Compound & System & Method & Remark & Shortest bond length Al-N [Å] & Longest bond length Al-N [Å] & Bond length Al-N (to the adsorbate) [Å] \\
\hline
bare AlN(10-10) & surface Al atom (bonded to 3 N, and to N of the adsorbate; level with the adsorbate-free surface's top heavy atom; one of 2 alike) beside intact adsorbed SiMe2(NMe2)2, coverage 1.08 per nm² & r2SCAN+rVV10 & at best metastable, as a reacted form is lower & 1.80 & 1.89 & 2.12 \\